diamond-cubic Ge in Fd-3m, N on Ge's site next to S on Ge's site, at the measured lattice, charge +1, atom: Ge with 1 N at 1.94 Å and 3 Ge at 2.45 to 2.52 Å, 1.9 Å from the defect | r²SCAN | ground-state Bader charge of Ge 0.51 e | defect-induced change in the Bader charge on germanium 0.51 e